* Si(111):H with one H on every atop site, band of the antisymmetric Hf-Cl stretch of Cl bonded to Hf (2 modes per cell) at the reacting site after the step Si-H* + HfCl4 → Si-HfCl3* + HCl, 1.2 nm² cell: rev-vdW-DF2 (remark: not checked against measurements; the product may have lower forms) integrated IR absorption intensity per cell, polarised along the surface normal 0.0 km/mol